Simulation summary

formula & method & remark & result \\
\hline
F diffusion along the (11$\bar{2}$1)[1$\bar{1}$00] symmetric tilt grain boundary in hcp Ru & r2SCAN & this method missed its lab check & activation energy for diffusion along [1$\bar{1}$00] (including any defect formation energy) 2.20 eV; activation energy for diffusion along [11$\bar{2}$$\bar{6}$] (including any defect formation energy) 2.20 eV; activation energy difference relative to bulk diffusion, along the easiest direction 0.26 eV; Q$_{gb}$ − Q$_v$ + E$_{seg}$ (minimum over directions, E$_{seg}$ < 0 for segregation) -0.88 eV \\
N diffusion along the Σ5(310)[001] STGB in fcc Cu & RPBE & the same calculation in r2SCAN missed its lab check & activation energy for diffusion along [001] (including any defect formation energy) 0.56 eV; activation energy for diffusion along [1$\bar{3}$0] (including any defect formation energy) 0.82 eV; activation energy difference relative to bulk diffusion, along the easiest direction -0.30 eV; Q$_{gb}$ − Q$_v$ + E$_{seg}$ (minimum over directions, E$_{seg}$ < 0 for segregation) -1.00 eV \\
diffusion of C along the Σ9 (221)[1$\bar{1}$0] symmetric tilt grain boundary of fcc Ir & PBEsol & the same calculation in r2SCAN missed its lab check & activation energy for diffusion along [1$\bar{1}$0] (including any defect formation energy) 0.61 eV; activation energy for diffusion along [11$\bar{4}$] (including any defect formation energy) 2.45 eV; activation energy difference relative to bulk diffusion, along the easiest direction -1.13 eV; Q$_{gb}$ − Q$_v$ + E$_{seg}$ (minimum over directions, E$_{seg}$ < 0 for segregation) -2.84 eV \\
Te migration in bulk Rh & r2SCAN & this method missed its lab check & Q (formation + migration) 3.14 eV \\
F diffusion along the Σ5 (001) twist grain boundary in bcc W & r2SCAN & this method missed its lab check & activation energy for diffusion along [310] (including any defect formation energy) 0.82 eV; activation energy for diffusion along [$\bar{1}$30] (including any defect formation energy) 0.82 eV; activation energy difference relative to bulk diffusion, along the easiest direction -0.14 eV; Q$_{gb}$ − Q$_v$ + E$_{seg}$ (minimum over directions, E$_{seg}$ < 0 for segregation) -3.34 eV \\
B diffusion along the Σ7 (321)[-111] symmetric tilt grain boundary in bcc Mo & RPBE & the same calculation in r2SCAN missed its lab check & activation energy for diffusion along [$\bar{1}$11] (including any defect formation energy) 0.74 eV; activation energy for diffusion along [1$\bar{4}$5] (including any defect formation energy) 3.21 eV; activation energy difference relative to bulk diffusion, along the easiest direction -0.46 eV; Q$_{gb}$ − Q$_v$ + E$_{seg}$ (minimum over directions, E$_{seg}$ < 0 for segregation) -3.07 eV \\